Formula  Symmetry  Method  Remark  Result
rhombohedral SrZrCl6  R-3  r²SCAN+rVV10  -  mean Bader effective charge QB of Sr 1.66 e; mean Bader effective charge QB of Zr 2.47 e; mean Bader effective charge QB of Cl -0.69 e
trigonal BaCoV2O8  P-3  DFT-HSE06  -  calculated Eg (direct) 2.78 eV
tetragonal MgNi4Si2  I4/mcm  DFT-r2SCAN  metallic, and in good metals electrons carry most of the heat  B/G ratio 3.58; longitudinal sound velocity 6.25 km s⁻¹; transverse wave speed cT 2.82 km s⁻¹; average sound velocity 3.18 km s⁻¹; Debye temperature 408 K; κ_min 1.2 W/(m K)
orthorhombic Zr3Ni2Si3  Cmcm  DFT-r2SCAN  -  mean Bader effective charge QB of Zr 1.44 e; mean Bader effective charge QB of Ni -0.78 e; mean Bader effective charge QB of Si -0.92 e
Sc2FeAuC  P4/mmm  DFT-r2SCAN  metallic, and in good metals electrons carry most of the heat  B/G ratio 1.76; longitudinal sound velocity 5.50 km s⁻¹; transverse wave speed cT 3.13 km s⁻¹; average sound velocity 3.48 km s⁻¹; Debye temperature 415 K; κ_min 1.0 W/(m K)
monoclinic Ti4PS5  C2/m  DFT-r2SCAN  -  Ti 3d PDOS per atom integrated over occupied states 2.8; occupied Ti 3d band center relative to the Fermi level -3.36 eV; P 3p PDOS per atom integrated over occupied states 3.9; occupied P 3p band center relative to the Fermi level -4.36 eV; S 3p PDOS per atom integrated over occupied states 4.6; occupied S 3p band center relative to the Fermi level -3.83 eV
trigonal BiTiSbO6  P312  DFT-r2SCAN  -  principal EFG component Vzz at the Bi site -7.11 ×10²¹ V/m²; (Vxx − Vyy)/Vzz at the Bi site 0.00; absolute value of eQV_zz/h at the bismuth nucleus 72.6 MHz; highest pure quadrupole resonance frequency of bismuth 12.1 MHz; principal EFG component Vzz at the Ti site 1.76 ×10²¹ V/m²; (Vxx − Vyy)/Vzz at the Ti site 0.00
orthorhombic CsAuPo  Pmma  r²SCAN+rVV10 shifted to the HSE06 gap  -  long-wavelength refractive index 2.70; ε∞ 7.31; optical constant n at 589 nm 3.46; birefringence Δn at long wavelengths 0.815; birefringence (λ = 589 nm) 1.779; absorption threshold for vertical transitions at α = 1 μm⁻¹ 1.90 eV
cubic Y7Al  Fm-3m  DFT-r2SCAN  -  real part of the dielectric constant at a wavelength of 633 nm -8.7; dielectric loss factor ε″ at 633 nm wavelength 12
tetragonal Ca2Pd4AlSn3  P-4m2  DFT-r2SCAN  -  Sn 5p PDOS per atom integrated over occupied states 3.0; occupied Sn 5p band center relative to the Fermi level -2.89 eV
Fe3NiB2  Fmm2  DFT-r2SCAN  -  nickel site moment 0.50 μB; boron site moment -0.13 μB
monoclinic Na2MoF5  C2/c  r²SCAN+U shifted to the HSE06 gap  -  long-wavelength refractive index 1.47; ε∞ 2.15; optical constant n at 589 nm 1.48; birefringence Δn at long wavelengths 0.022; birefringence (λ = 589 nm) 0.021; Abbe's number 57
monoclinic Na3Sr2TaO6  C2/m  r²SCAN shifted to the HSE06 gap  -  absorption threshold for vertical transitions at α = 1 μm⁻¹ 5.52 eV; calculated blueshift of the absorption onset from the bandgap 0.21 eV; absorption threshold for vertical transitions at α = 10 μm⁻¹ 5.94 eV; direct absorption coefficient at 589 nm 0.00 per μm; ideal solar conversion efficiency of a 0.5 micron thick PV cell without phonon-assisted absorption 0.0 %
Sr2Mn2CmO7  I4/mmm  r²SCAN+U  -  size of the spin moment per manganese atom with spin-orbit interaction included 3.05 μB; Cm spin moment magnitude (with SOC) 6.47 μB; total spin moment (SOC included) 0.16 μB per formula unit
monoclinic Zr2TiS4  C2/m  DFT-r2SCAN  -  absolute value of eQV_zz/h at the titanium nucleus 28.9 MHz; highest pure quadrupole resonance frequency of titanium 5.71 MHz
hexagonal Yb2Ni12P7  P-6  DFT-r2SCAN  -  unscreened plasma energy of the conduction electrons 2.26 eV; minimum unscreened plasma energy over polarizations 1.76 eV; position of the lowest plasmon resonance 19.51 eV; −ε′/ε″ (633 nm) 0.15; absorptance averaged over the solar spectrum in the opaque limit 45 %; luminous transmittance T_lum for a 10 nm thin film 33 %
hexagonal Ca3ZnGa3Ge2  P-62m  DFT-r2SCAN  -  atomic volume 20.8 Å3/atom
trigonal CsAgAl2Cl8  P-3  r²SCAN+rVV10  -  Cs 5p PDOS per atom integrated over occupied states 6.0; VBM-referenced center of mass of the occupied Cs 5p partial DOS -6.66 eV; Ag 4d PDOS per atom integrated over occupied states 9.9; VBM-referenced center of mass of the occupied Ag 4d partial DOS -1.30 eV; Al 3p PDOS per atom integrated over occupied states 1.5; Cl 3p PDOS per atom integrated over occupied states 5.5
Al2SnSe4  Cccm  r²SCAN+rVV10  -  Al 3p PDOS per atom integrated over occupied states 1.7; Sn 5s PDOS per atom integrated over occupied states 1.9; VBM-referenced center of mass of the occupied Sn 5s partial DOS -5.38 eV; Sn 5p PDOS per atom integrated over occupied states 1.5; Se 4p PDOS per atom integrated over occupied states 4.6; VBM-referenced center of mass of the occupied Se 4p partial DOS -2.35 eV
rhombohedral TaV2W2  R-3m  DFT-r2SCAN  -  reflectance (λ = 450 nm) 54 %; reflectance (λ = 550 nm) 58 %; reflectance (λ = 633 nm) 59 %; reflectance (λ = 650 nm) 59 %
monoclinic Tl2Sn3Se6  C2/m  r²SCAN+rVV10  -  interband ε2 at 3 eV 11; interband ε2 at 5 eV 10
monoclinic Y4Mg3Ru2  P2/m  DFT-r2SCAN  -  plasma energy 2.74 eV; rms Fermi velocity ⟨v_F²⟩^(1/2) 3.31 ×10⁵ m/s; product of resistivity and mean free path 23.3 ×10⁻¹⁶ Ω m²; lowest Drude plasma frequency 2.43 eV; ħω_p (max) 3.00 eV; resistivity–mean free path product along the best axis 20.5 ×10⁻¹⁶ Ω m²
triclinic C14H7Cl2FN2O3  P-1  r²SCAN+rVV10  -  minimum carbon–hydrogen bond distance d_min 1.08 angstrom; minimum carbon–oxygen bond distance d_min 1.22 angstrom; minimum carbon–nitrogen bond distance d_min 1.32 angstrom; minimum carbon–fluorine bond distance d_min 1.35 angstrom; nearest-neighbour C–C distance 1.38 angstrom; minimum carbon–chlorine bond distance d_min 1.73 angstrom
Cu2InF8  C2/m  DFT-r2SCAN  -  C11 136 GPa; C12 53.4 GPa; C13 46.0 GPa; C22 194 GPa; C23 52.3 GPa; C33 112 GPa